First-principles data

oxygen-vacancy–hydrogen complex near the interface of an amorphous HfO2 film on amorphous InGaZnO4 (in the amorphous HfO2, 1.9 Å away from interface 1) was studied in HSE06 (remark: one site in one model; includes a wider rearrangement of the stack; a lower structure may be missing; the passivant doesn't stay bonded at the defect; binding against interstitial H probably comes from the glass's unlike sites, not an attraction; not checked against measurements), where its binding energy relative to interstitial H 5.6 Å into amorphous HfO2, bound positive, midgap Fermi level of amorphous InGaZnO4 equals 0.99 eV.